DFT results

1. cubic AlF₃ (aluminum fluoride) (Pm3̄m), neutral F-site vacancy, 32-atom cell: PBE total magnetization of the cell 1 μ_B, maximum local spin moment 0.040 μ_B
2. monoclinic As₂Se₃ (C2/m): PBE+D3(BJ) mean interlayer d-spacing 6.582 Å
3. Au, (001) surface, 8.2 Å film: PBEsol mean distance to the closest neighbouring atom 2.858 Å, extent of the slab's atomic coordinates along the surface normal 6.043 Å, shortest nearest-neighbor distance 2.858 Å
4. orthorhombic ordered In₀.₅Ga₀.₅P₀.₅Sb₀.₅ (Pmm2), under -1.6% of biaxial strain in the (001) plane (on the ordered crystal's own axes): HSE06 (remark: doubtful: the step to a band edge, which was taken from another method's bands, may not hold here) calculated electronic gap between occupied and empty levels 0.000 eV
5. skippenite (Bi₂Se₂Te) (R3̄m), ultrathin sheet, 3 layers: PBE+D3(BJ) energy of cleavage 0.4 J/m^2
6. AlAs (aluminum arsenide), (101̄0)-cut slab, about 14 Å thick, with Sb for the outermost As: r2SCAN+rVV10 ionization energy 4.7 eV
7. rhombohedral LaCsNF (R3m): PET-MAD-S 1.6+D3(BJ) (machine-learned potential) lowest zone-center optical phonon frequency (negative if imaginary) 49.49 cm⁻¹
8. NaLaTe2 (R-3m), (10-10) surface, 5.3 Å film: HSE06@PBE calculated band gap 1.7 eV
9. 8H-ZnS (P6₃mc), neutral S-site vacancy (site 1 of 4), 48-atom cell, S-rich: r2SCAN formation enthalpy 4.0 eV
10. cubic Al₄NiCo₃Mn₄Si₄ (P4̄3m): r2SCAN cell volume per atom 11 Å3/atom
11. zinc-blende AlP: PBEsol cell volume per atom 21 Å3/atom
12. TeSe (P2): LDA (remark: doubtful: the gap is so narrow that the bands may be crossed or inverted) calculated band gap 0.1 eV; vs experiment: Se0.5Te0.5 (alloy, P3121): optical gap 0.75 eV (approximate, nominal composition, optical absorption)
13. trigonal ordered Hg₀.₅Cd₀.₅S₀.₅Te₀.₅ (P3m1), (112̄0) surface, 4.4 Å film: HSE06 calculated band gap 2.7 eV
14. hexagonal La₂O₃ (lanthanum oxide) (P6/mmm), neutral O-site vacancy, under +2% of biaxial strain in the (0001) plane, 30-atom cell: PBEsol (remark: doubtful: the moment doesn't fit the electron count, so bands are partly filled on this k-mesh) total magnetization of the cell 0.877 μ_B, maximum local spin moment 0.060 μ_B
15. monoclinic Ga₂O₃: HSE06@PBE calculated min. direct gap 4.013 eV; vs experiment: smallest direct gap 4.9 eV (β, ARPES)
16. InAs (indium arsenide), As-site Si, 1 in 16: SevenNet-0 (machine-learned potential) substitutional energy 0.9 eV
17. cubic ScAuGe (scandium gold germanide) (F4̄3m), (110) surface, 8.9 Å film: PET-OMat-S (machine-learned potential) surface formation energy 1.3 J/m^2
18. Hf3MoW2N6 (P-62m): rSCAN (remark: doubtful: it includes the strain energy of another functional's geometry) mixing energy relative to HfWN₂ and HfMoN₂ in the P6̄m2 structure -0.649 meV/atom
19. Zr2SSe3 (Cm), sheet, 3 layers: revTPSS (remark: doubtful) ionization energy 5.8 eV
20. rock-salt HfN, (001) surface, 4.5 Å film: PBEsol mean distance to the closest neighbouring atom 2.201 Å, extent of the slab's atomic coordinates along the surface normal 2.298 Å, shortest nearest-neighbor distance 2.201 Å
21. orthorhombic TaWMo₂Se₈ (tantalum tungsten molybdenum selenide) (Pmm2), neutral Mo-site vacancy (site 2 of 2), 24-atom cell: rVV10 density of electronic states g(E) within roughly 0.4 eV on either side of the Fermi level 0.622 states/eV per atom
22. orthorhombic Ba₂CaZr₃O₉ (barium calcium zirconium oxide) (Amm2): PBE (remark: doubtful) lattice constant c 17.97 Å
23. rhombohedral NbZrCN (R3m): MACE-MPA-0 (machine-learned potential) cell volume per atom 12 Å3/atom
24. rhombohedral ordered Sc₀.₅In₀.₅N (R3̄m): PBE lowest zone-center optical phonon frequency (negative if imaginary) 124.3 cm⁻¹
25. rhombohedral CaGeSi (R3m): optB86b-vdW density of electronic states g(E) within roughly 0.2 eV on either side of the Fermi level 0.189 states/eV per atom, mean Fermi speed 4.309 10⁵ m/s
26. rhombohedral ordered Mg₀.₅Zn₀.₅Si₀.₅Ge₀.₅O₃ (R3): MACE-MPA-0 (machine-learned potential) elastic tensor component C44 45.80 GPa, highest zone-center phonon frequency of the computed cell 709.1 cm⁻¹, ν_VRH 0.298, vL (polycrystal) 7.331 km/s, transverse elastic wave velocity in the polycrystal 3.933 km/s, Debye temperature from elastic constants 613.0 K
27. hexagonal-diamond Ge, (0001) surface, 16.8 Å film, hydrogen-capped: PBEsol vacuum work function 4.2 eV
28. orthorhombic ordered Hf₀.₅Zr₀.₅C (Pmmn), neutral Zr-site vacancy, 32-atom cell, from the pure elements: LDA formation enthalpy 9.6 eV
29. cubic CsKSnCl₆ (cesium potassium tin chloride) (F4̄3m): PBE (remark: doubtful) direction-averaged hole mass mh (harmonic mean) 1.556 m0
30. tetragonal ordered NaBr₀.₅Cl₀.₅ (P4/mmm), (110) surface, 14.4 Å film: PBE+D3(BJ) ionization energy 6.5 eV
31. HfThSi2O8 (I-4m2): MACE-MPA-0 (machine-learned potential) B0 173 GPa
32. CSi2 (C2/m): PBE density of electronic states g(E) within roughly 0.4 eV on either side of the Fermi level 0.179 states/eV per atom